First-principles data

vdW-DF-C09 run on Li2RbPSe4 (I-42m) finished: electron band mass = 0.55 m₀
DFT-HSE06 run on ordered Cs₀.₂₅Rb₀.₂₅K₀.₅Cl (P2/m, #10) finished: electron band mass = 0.44 m₀
DFT-PBEsol run on Cs₃La₂ScS₆ (Cm, #8) (remark: doubtful) finished: electron band mass = 0.69 m₀
DFT-HSE06 run on Li₆As₂O₆SeS (R3, #146) finished: electron band mass = 0.91 m₀
SCAN run on SrTaNO₂ (P4mm, #99) finished: electron band mass = 0.51 m₀
AM05 run on Ca2ScTaO6 (I4/m) (remark: doubtful) finished: electron band mass = 0.87 m₀
MVS run on I₃BrCl₄ (Pm, #6) (remark: doubtful) finished: electron band mass = 2.93 m₀
DFT-r2SCAN run on YInO₃ (Cm, #8) finished: electron band mass = 0.35 m₀
DFT-PBEsol run on RbRhTe2 (R3m) finished: electron band mass = 0.22 m₀
DFT (LDA) run on Al2GeS (I-42d) finished: electron band mass = 0.30 m₀
MGGAC run on LiScAuAl (F4̄3m, #216) finished: electron band mass = 0.76 m₀
OFR2 run on Sr₆HfO₈ (Fm3̄m, #225) finished: electron band mass = 0.48 m₀
DFT-HSE06 run on AgSbF₆ (R3̄, #148) finished: electron band mass = 0.62 m₀
DFT-PBEsol run on LaBiScAlO₆ (R3, #146) finished: electron band mass = 0.45 m₀
DFT-HSE06 run on RbSbCl₃F (P1, #1) finished: electron band mass = 1.26 m₀
LMBJ run on YSbO3 (R3m) finished: electron band mass = 0.82 m₀
vdW-DF3-opt2 run on Al₇As₅Sb₂ (R3m, #160) (remark: doubtful) finished: electron band mass = 0.34 m₀
LDA+U run on Li₂SrTiO₄ (I4̄2m, #121) finished: electron band mass = 1.76 m₀
DFT-r2SCAN run on ordered NaIn₀.₅Al₀.₅SeS (C2, #5) finished: electron band mass = 0.30 m₀
rVV10 run on ZrSn2SSe5 (P3m1) (remark: doubtful: the gap is so narrow that the bands may be inverted) finished: electron band mass = 0.44 m₀
GLLB-SC run on ordered Mg₀.₂₅Hg₀.₂₅Zn₀.₅Se (P4̄m2, #115) finished: electron band mass = 0.12 m₀
SCAN+rVV10 run on ordered In₀.₅Ga₀.₅S₀.₅Se₀.₅ (Pm, #6) finished: electron band mass = 0.16 m₀
LAK run on Rb2Mg2PAs (P4mm) finished: electron band mass = 0.20 m₀
DFT (LDA) run on LiIO₃ (Pmn2₁, #31) finished: electron band mass = 0.64 m₀
DFT-PBEsol run on ordered PbS₀.₂₅Se₀.₅Te₀.₂₅ (R3m, #160) (remark: doubtful) finished: electron band mass = 0.11 m₀
DFT-r2SCAN run on Ba₃AsBr₃ (Pm3̄m, #221) finished: electron band mass = 0.42 m₀
TASK run on ScIn₃Te₆ (R3, #146) finished: electron band mass = 0.26 m₀
DFT-HSE06 run on YIrH₆ (R3̄m, #166) (remark: doubtful) finished: electron band mass = 0.61 m₀
DFT-r2SCAN run on Li₃MoS₃F₃ (R3, #146) finished: electron band mass = 1.01 m₀
rev-vdW-DF2 run on GeGaAsSe (P3m1, #156) (remark: doubtful: the gap is so narrow that the bands may be inverted) finished: electron band mass = 0.21 m₀
DFT-PBEsol run on AgRhSnS₄ (Imma, #74) finished: electron band mass = 0.31 m₀
mBEEF run on LiGaSe2 (I-42d) finished: electron band mass = 0.33 m₀